Computed values

According to PBEsol, Sc substituting for Zr in tetragonal NiCoZrSi2 (#119) (1 in 5) has a N(E) within ~0.4 eV of EF of 0.664 states/eV per atom, a spin polarization near the Fermi level of 2.46 % and a highest spin moment of any atom of 0.401 μB.
According to PBE+D3(BJ), a sheet of trigonal MoSSe (#164) (2 layers) has an ionization potential of 5.8 eV.
According to optB88-vdW, monoclinic W2NbS4Se2 (#8) has a N(E) within ~0.4 eV of EF of 0.309 states/eV per atom.
Experiment gives FePd (CuAu (L1_0) type, ordered, P4/mmm) an ordered moment of 2.9 μB (for Fe, extrapolated to 0 K, neutron diffraction and magnetization). According to LDA, rhombohedral iron palladium (FePd) (#166) has a N(E) within ~0.2 eV of EF of 0.856 states/eV per atom, a mean carrier speed at the Fermi energy of 3.888 10⁵ m/s, a spin polarization near the Fermi level of -67.98 % and a highest spin moment of any atom of 2.881 μB.
At the PBE level, Ag substituting for Re in hexagonal Re2C (#194) (25% Ag) shows a N(E) within ~0.4 eV of EF of 0.532 states/eV per atom.
According to PBE, tetragonal PtIrO4 (#113) has a volume of 11 A^3/atom.
At the r2SCAN level, the (100) surface of Ba2CdAs2 (Cmc21) (6.8 Å film) shows an electron affinity χ of 2.5 eV.
According to r2SCAN, Li substituting for Pd (next to 4 Mn, 4 Ni and 4 Pd) in orthorhombic Ni3Pd3FeMn (#47) (8.33% Li) has a N(E) within ~0.4 eV of EF of 0.504 states/eV per atom, a spin polarization near the Fermi level of -46.26 %, a total spin moment ms of the cell of 40.97 μB and a highest spin moment of any atom of 3.980 μB.
According to PBE, a sheet of ordered Hf0.5Zr0.5S2 has an electron affinity χ of 5.2 eV.
According to PBEsol, a neutral H interstitial defect in A15 PbNb3 (#223) (32-atom cell, Pb-rich) has a formation enthalpy of -0.4 eV.
According to PBEsol, tetragonal CrHf2CN2 (#107) has a lattice parameter a of 3.155 angstrom, a cell length c of 13.15 angstrom, a crystal density of 11.39 g cm⁻³, a nearest-neighbor distance averaged over all atoms of 2.112 angstrom and an average nearest-neighbor distance around Cr (CN = 6) of 2.197 angstrom.
According to PBE, Al substituting for Zn (next to 3 Au) in hexagonal Zn2AgAuMg2 (#187) (1 in 12) has a N(E) within ~0.4 eV of EF of 0.269 states/eV per atom.
At the LDA level, a neutral In self-interstitial in tetragonal ordered Ti3In0.5Al0.5C (#123) (30-atom cell) (remark: doubtful: the average over energy may be far from the value at the Fermi level itself, and can even change the other way) shows a N(E) within ~0.4 eV of EF of 0.661 states/eV per atom.
According to PBE+D3(BJ), a sheet of monoclinic BiSbSe2Te (#10) (1 layer) has a CBM effective mass of 0.10 m₀.
At the HSE06@PBE level, a sheet of trigonal GeBrI (#156) (1 layer) shows a calculated smallest direct gap of 3.574 eV.
At the PBEsol level, the (110) face of tetragonal CuMnAl2 (#123) (5.9 Å film) shows a work function Φ of 4.7 eV.
At the PBE level, a neutral W self-interstitial in monoclinic W2AlLiO8 (#3) (24-atom cell) shows a greatest distance moved by any host atom of 2.737 angstrom.
According to PBE+D3(BJ), monoclinic In3Sb3SeTe5S3 (#8) (remark: doubtful: the gap is so narrow that the bands may be crossed or inverted) has a calculated bandgap of 0.1 eV.
According to PBEsol, a sheet of Hf3S3TeSe2 (remark: doubtful: it includes the strain energy of another functional's geometry) has an enthalpy of mixing from the two-dimensional end members HfSTe and HfSSe of the same structure type of 3.544 meV per atom.
According to PBE, rhombohedral ordered NaO3I0.25Br0.75 (#146) (remark: doubtful: it includes the strain energy of another functional's geometry) has a heat of formation of -0.6 eV/atom.
At the HSEsol level, the (010) face of orthorhombic ordered Ba0.5Sr0.5ZnOS (#38) (9.6 Å film) shows an ionization potential of 5.3 eV.
According to PBEsol, La2GaAlO6 (I4/m) has a volume of 11 A^3/atom.
According to r2SCAN+D3(BJ)-ATM, a neutral vacancy on the Se sublattice (site 3 of 5) in monoclinic In6Se5S (#8) (36-atom cell) has a calculated max. energy gap near EF of 0.675 eV and a calculated energy gap between occupied and unoccupied states of 0.675 eV.
At the MACE-MPA-0 (machine-learned potential) level, the (101) face of tetragonal titanium diantimonide (TiSb2) (#140) (6.5 Å film) shows a surface formation energy of 0.8 J m-2.
According to PBE, a neutral vacancy on the Al sublattice (site 1 of 2) in D022 tantalum trialuminide (36-atom cell) has a mean outward relaxation of the nearest neighbours around the defect of -0.030 angstrom and a greatest distance moved by any host atom of 0.065 angstrom.
At the PBE level, a neutral P vacancy in Ga4As3P (P-43m) (32-atom cell) (remark: doubtful) shows a total spin moment ms of the cell of 0.331 μB and a highest spin moment of any atom of 0.037 μB.
According to r2SCAN, hexagonal RuNbB (#189) has a N(E) within ~0.4 eV of EF of 0.547 states/eV per atom.
According to PBE, the (100) surface of Ni2GaAs (Pmn21) (5.1 Å film) has a N(E) within ~0.2 eV of EF of 0.658 states/eV per atom.
According to r2SCAN, a neutral vacancy on the Al sublattice in monoclinic ordered Ga0.5Al0.5 (#12) (36-atom cell, Al-rich) (remark: doubtful: it includes the strain energy of another functional's geometry) has a formation enthalpy of 0.0 eV.
According to HSE03, a neutral Al vacancy (site 1 of 3) in ScAl3O6 (R3) (40-atom cell) has a calculated max. energy gap near EF of 5.165 eV, a calculated energy gap between occupied and unoccupied states of 0.529 eV, a total spin moment ms of the cell of 3 μB and a highest spin moment of any atom of 0.524 μB.
At the rVV10 level, monoclinic ordered W0.5Mo0.5SSe (#6) shows a polycrystalline shear modulus in the Voigt-Reuss-Hill approximation of 34.40 GPa, a polycrystalline Young's modulus (Hill) of 85.14 GPa and a polycrystalline Poisson's ratio ν (Hill average) of 0.238.
At the LDA level, Ge substituting for Sb in trigonal ordered InP0.5Sb0.5 (#156) (under +0.5% of biaxial strain in the (0001) plane, 1 in 9) shows a lattice parameter a of 4.351 angstrom, a cell length c of 7.119 angstrom, an average distance from the dopant site to its 4 nearest neighbors of 2.578 angstrom and a relative variation of the volume per atom of -0.266 %.